PET-OMAD-S (machine-learned potential) predicts that Ta₄Mo₂Zn₃Ga (Amm2, no. 38) has a θ_D from elastic constants of 348.1 K. MACE-MPA-0 (machine-learned potential) predicts that Nb₂Co₂SiGe (P4̄m2, no. 115) has a θ_D from elastic constants of 449.3 K. EAM (force field) gives PdFe₅Pt (Cm, no. 8) a θ_D from elastic constants of 380.4 K. PET-OMAD-S (machine-learned potential) predicts that Y4GaAu3 (Cm) has a θ_D from elastic constants of 194.2 K.